rock-salt USb(001) surface, 18.3 Å thick film; r2SCAN (remark: doubtful: the cell isn't fully relaxed); surface energy σ 0.81 J/m²
Co1 V15 (Cmmm), neutral vanadium-site vacancy (site 2 of 7), supercell of 32 atoms; LDA; electronic density of states near the Fermi level (within about 0.4 eV) 1.494 states/eV per atom
C1 Hf2 Mg1(11-20) surface (R-3m), 6.5 Å thick film; r2SCAN; mean nearest-neighbour distance 2.394 Å; extent of the slab's atomic coordinates along the surface normal 4.811 Å; shortest interatomic contact 2.091 Å
Hf1 N6 Nb1 Ti4 (P4mm), neutral titanium-on-niobium antisite defect, supercell of 48 atoms; r2SCAN; average nearest-neighbor outward relaxation at the defect site -0.049 Å; greatest distance moved by any host atom 0.058 Å
Cd6 Hg1 Se7 (R3m), neutral mercury-on-cadmium antisite defect (site 3 of 6), supercell size: 42 atoms, reference: pure elements; PET-MAD-S 1.6 (machine-learned potential); formation energy E_f 1.02 eV
Hf1 O8 Ti2 Zr1 (I-4); r2SCAN; atomic volume 10.7 A^3/atom
Ba2CuGa3Ge4 (P-4m2); PET-OMAD-S (machine-learned potential); formation energy from the elements -0.39 eV per atom
In2 P2 Sr1 (R-3m), indium-site zinc, site fraction 1/14; PBEsol (remark: doubtful); substitutional energy 0.30 eV